PBEsol predicts that a substitutional chlorine atom (Cl_C) in diamond (carbon) (charge state +1) (remark: from a small supercell, whose images affect the defect strongly; the force constants are rough) has a Cl–C bond-stretching stiffness for each of the 3 C atoms closest to Cl of 6.9 eV/Å² and a k_stretch(Cl–C) for the 4th nearest C of 7.7 eV/Å².